Computed values

| Crystal | Symmetry | Case | Theory | Result |
|---|---|---|---|---|
| CoVO4 | #65 | - | DFT-PBEsol | mean density of states in a window of roughly ±0.2 eV centred on E_F 0.477 states/eV per atom |
| Ru4HfTaSi4 | #123 | - | DFT-PBEsol | mean density of states in a window of roughly ±0.2 eV centred on E_F 0.568 states/eV per atom |
| Ag3In4Sn | #6 | +2% [001] uniaxial strain | DFT-PBE | mean density of states in a window of roughly ±0.2 eV centred on E_F 0.366 states/eV per atom |
| HfS2 | #164 | fixed PtS2 cell | LAK | mean density of states in a window of roughly ±0.2 eV centred on E_F 0.037 states/eV per atom |
| Li3La | #123 | - | DFT-PBE | mean density of states in a window of roughly ±0.2 eV centred on E_F 1.599 states/eV per atom; average electron speed at the Fermi level 1.810 10⁵ m/s |
| AlRh2 | #139 | - | DFT-r2SCAN | mean density of states in a window of roughly ±0.2 eV centred on E_F 1.016 states/eV per atom; average electron speed at the Fermi level 3.349 10⁵ m/s |
| RuNi | P4/mmm | +1.5% uniaxial strain along [100] | DFT-r2SCAN | mean density of states in a window of roughly ±0.2 eV centred on E_F 1.224 states/eV per atom; average electron speed at the Fermi level 4.128 10⁵ m/s; strain energy 2.102 meV/atom; σ_uniaxial (tensile > 0) 3.474 GPa |
| V6SiAs | Pm-3 | -1% uniaxial strain along [001] | DFT-PBE | mean density of states in a window of roughly ±0.2 eV centred on E_F 1.050 states/eV per atom; strain energy 0.993 meV/atom; σ_uniaxial (tensile > 0) -2.588 GPa |